Computed values

| crystal | case | functional | Hirshfeld atomic charge on iridium in reactant 1 [e] | length of the silicon–chlorine bond that reacts in the second reactant [Å] | Si-Cl Mayer BO (reacting bond, reactant 2) | Si Hirshfeld charge (reactant 2) [e] |
|---|---|---|---|---|---|---|
| the gas-phase oxidative addition Ir(hfac)(CO) + SiH2Cl2 → Ir(SiH2Cl)(hfac)Cl(CO) | hfac: hexafluoroacetylacetonate | ωB97X-D3(BJ) | 0.16 | 2.04 | 1.18 | 0.35 |